Simulation summary

According to r2SCAN, recoil-free γ-ray resonance absorption by iridium-193 in UIrSi3 (space group I4mm) has an Ir isomer shift relative to Ir metal of 0.74 mm/s.